Ti4Zr4Pb7BaO24 (Fmm2) / r2SCANh / calculated bandgap 3.32 eV
sphalerite-type cadmium telluride, start: HSE06 / GW (G0W0 from HSE06) / calculated bandgap 1.96 eV; vs experiment: band gap 1.49 eV (300 K)
SnZnCa (P63mc), (10-12) slab / r2SCAN meta-GGA / surface energy per unit area 0.85 J/m2
PKU-5 (Al4B6O15) / a search for hops corrected in HSE06 (with a learned potential, which alone relaxed some or all structures) / 3D migration barrier of interstitial H (HSE06) 1.132 eV
Al2W3GeSi3 (C2), (131) slab / r2SCAN meta-GGA / surface energy per unit area 2.12 J/m2
IrNiSi (F-43m), (210) slab, non-spin-polarized / r2SCAN meta-GGA / surface energy per unit area 2.21 J/m2
Bi2Ge2O7 (C2/m) / HSE06 hybrid DFT / calculated direct band gap 3.16 eV / calculated E_g (with SOC) 2.77 eV
Ag2Pd6S (Fm-3m), (211) slab / r2SCAN meta-GGA / surface energy per unit area 1.37 J/m2
Co2Sm3Ge3 (Cmcm), (010) slab / r2SCAN meta-GGA / surface energy per unit area 0.85 J/m2
MgNaAs (P4/nmm) / r2SCAN+rVV10 / formation enthalpy -0.79 eV per atom
Sc2TeSe2 (Immm) / first-order quasi-harmonic phonons in HSE06 (with r2SCAN's k-mesh correction) / vibrationally corrected HSE06 volume V at T = 300 K 27.31 A^3/atom / proportion of the positive thermal expansion contribution cancelled by negative-Grüneisen phonons at 300 K in HSE06 2 %
Zn2GeSiN4 (P21) / HSE06 hybrid DFT / formation enthalpy -0.56 eV per atom